First-principles data

| formula | case | method | remark | defect transition level (-1/-2) above EV of GaN [eV] |
|---|---|---|---|---|
| •N≡Si2Ga dangling bond with an added F, near the interface of Si3N4 on polar-face GaN | amorphous Si3N4 on GaN(0001) (Ga face), interface no. 1, 1.1 Å from the interface into the Si3N4 | HSE06 | one site in one model; a lower structure may be missing; the passivant doesn't stay bonded at the defect; the defect moves or rebonds away from this site; this method missed its lab check | 1.66 |